Calculated properties

| formula | symmetry | functional | volume per atom [A^3/atom] |
|---|---|---|---|
| Al1 Co1 Ni1 Ru1 | F-43m | DFT-PBE | 12.3 |